Calculated properties

ordered MoS0.25Se1.75 (Pm, monoclinic), (001) in-plane biaxial strain of +1.5% by GFN1-xTB (tight binding) (remark: doubtful: it relaxed to a cell whose proportions differ from the given one's by over 8%) -> hole mass (harmonic mean over directions) 1.234 m_e, energy relative to the unstrained cell 4.366 meV/atom, mean in-plane stress, positive in tension 2.266 GPa
monoclinic ZrO2 (P21/c) by DFT-PBEsol (remark: doubtful) -> hole mass (harmonic mean over directions) 2.707 m_e
ZnPbSeTe (P3m1, trigonal) by WC -> hole mass (harmonic mean over directions) 0.376 m_e
Mg2CdZn2O5 (R3m, rhombohedral), [11-20] axis strained uniaxially by -1% by DFT-PBE -> hole mass (harmonic mean over directions) 0.946 m_e, energy relative to the unstrained cell 0.401 meV/atom, uniaxial stress, positive in tension -1.063 GPa
MgZnSc4O8 (F-43m) by DFT-r2SCAN -> hole mass (harmonic mean over directions) 1.133 m_e
Sn3ZnO4, two-dimensional crystal, biaxial strain ε∥ = +4.5% by DFT-PBE -> hole mass (harmonic mean over directions) 2.756 m_e
SnCdGe2N4 (Cm) by DFT-PBE (remark: doubtful: the gap is so narrow that the bands may be inverted) -> hole mass (harmonic mean over directions) 0.814 m_e
RbSn2As3O12 (R-3), on the lattice of RbSn2P3O12 by MS2 -> hole mass (harmonic mean over directions) 2.641 m_e